intermetallic VPd7 [#225] | optB86b-vdW | mean density of states in a window of roughly ±0.2 eV centred on EF: 1.494 states/eV per atom | degree of spin polarisation around EF: 32.56 % | largest on-site spin moment: 1.492 μ_B
intermetallic Mn5Ga2Al [#139] | DFT-PBEsol (remark: not the ground state; without LO-TO splitting) | highest optical phonon frequency at Γ: 380 cm⁻¹